DFT results

| Crystal | Space group | Functional | Stokes shift ΔS for Ce³⁺ ions [eV] |
|---|---|---|---|
| cubic YOF | F-43m | PBEsol ΔSCF | 0.14 |
| monoclinic CaP3O8F | P2_1 | PBEsol ΔSCF | 0.13 |